{"formula": "bare (111)-oriented palladium surface", "case": "Ru atom (bonded to 7 C, and to 3 Pd of the surface) of intact adsorbed Ru(EtCp)2, at a coverage of 0.95/nm²", "xc": "RPBE ΔSCF on r²SCAN+rVV10 geometries", "remark": "its lab check passed, but had no case like this; partly dissociated, with a bond stretched by over 18%; its calibration, in a metal, may not carry over; less sure for a transition metal in a compound", "core-level Ru 3d5/2 binding energy (from the Fermi level, calibrated to one measured line) [eV]": 279.79}